Formula	Space group	Case	Method	Computed bandgap energy [eV]	measured
KO3Br	R3m	-	LDA	3.62	-
L12 YPd3	Pm-3m	-	PBEsol	0.00	band gap = 0 eV (a metal, no gap)
BaSb2O6	P-31m	-	r²SCAN	3.73	-
SrF2	Fm-3m	on the lattice of HgF2	PBEsol+D3(BJ)	7.60	-